| formula | space group | functional | energy of mixing ΔE_mix (reference states: InSb and InAs, both in space group F-43m) [meV atom⁻¹] |
|---|---|---|---|
| ordered InSb0.75As0.25 | No. 215 | WC | 14.87 |